Within r2SCAN with spin-orbit coupling, tetragonal CuAuIn2Te4 [P-42m] is found to have a r2SCAN valence-band split-off energy of 0.369 eV, a r2SCAN spin splitting at the valence band maximum of 1 meV, a valence-band-edge Rashba constant calculated with r²SCAN of 0.10 eV Å, a spin splitting at the bottom of the conduction band with the r2SCAN meta-GGA of 4 meV and a r²SCAN conduction-band-edge Rashba constant of 0.34 eV Å.
Within r2SCAN with spin-orbit coupling, trigonal SrAlSnH [P3m1] is found to have a r2SCAN valence-band split-off energy of 0.368 eV, a r2SCAN spin splitting at the valence band maximum of 0.000 meV, a valence-band-edge Rashba constant calculated with r²SCAN of 0.01 eV Å, a spin splitting at the bottom of the conduction band with the r2SCAN meta-GGA of 1 meV and a r²SCAN conduction-band-edge Rashba constant of 0.11 eV Å.
Within r2SCAN with spin-orbit coupling, cubic YPtSb (yttrium platinum antimonide) [F-43m] is found to have a r2SCAN valence-band split-off energy of 0.730 eV, a r2SCAN spin splitting at the valence band maximum of 1 meV, a spin splitting at the bottom of the conduction band with the r2SCAN meta-GGA of 0.000 meV, a r²SCAN conduction-band-edge Rashba constant of 0.00 eV Å and a r2SCAN VBM valley splitting of 0.000 meV.
cubic cesium potassium antimonide was studied in r2SCAN with spin-orbit coupling, where its r2SCAN valence-band split-off energy equals 0.484 eV, its r2SCAN spin splitting at the valence band maximum equals 0.000 meV, its valence-band-edge Rashba constant calculated with r²SCAN equals 0.00 eV Å, its spin splitting at the bottom of the conduction band with the r2SCAN meta-GGA equals 0.000 meV and its r²SCAN conduction-band-edge Rashba constant equals 0.00 eV Å.